r2SCAN meta-GGA gives interstitial O paired with W substituting for Ru in hexagonal Ru (space group No. 194) (96-atom host supercell, defects separated by 1.90 Å, no host atom adjacent to both, 3 ruthenium atoms next to the oxygen) a shortest O-Ru distance of 1.91 Å.